First-principles data

crystal; functional; zero-phonon line [eV]
negatively charged NV center in cubic SiC with Ge at three cap sites and strain components of −2%, −2% and +1.2%; ΔSCF r2SCAN; 1.141